Computed values

a Si vacancy near the interface of HfO2 on Si(001), 1.7 Å into the Si from interface 1, the upper (001) face of Si against HfO2, at a site bonded to 4 Si; TASK (remark: one site in one model; shallow levels aren't counted; the defect moves or rebonds away from this site; includes a wider rearrangement of the stack); stable charge state with the Fermi level at the conduction band minimum of Si 0.00 e